DFT results

| crystal | system | theory | lattice constant a [Å] | lattice constant c [Å] | mean distance from the doped site to its 3 nearest neighbours [Å] | change in volume per atom [%] |
|---|---|---|---|---|---|---|
| rutile-type iridium oxide | substitutional F on the O site, substituted fraction x = 1/16 | DFT (PBEsol) | 4.497 | 3.165 | 2.072 | 1.074 |